| Formula | Symmetry | Case | Theory | Remark | Result |
|---|---|---|---|---|---|
| Nb₂RuTe₄ | #12 | (110) surface, 3.5 Å slab | r2SCAN | - | surface energy 0.79 J/m2 |
| CsThS₂F | #11 | (010) surface, 4.2 Å slab | HSE06 | - | surface energy 0.45 J/m2 |
| CaHgBr₂ | #166 | (112̄0) surface, 6.2 Å slab | HSE12s+SOC | - | ionization energy 5.56 eV |
| Ca₈PN₄ | #216 | (001) surface, 5.2 Å slab | HSE06 | doubtful | work function 2.24 eV |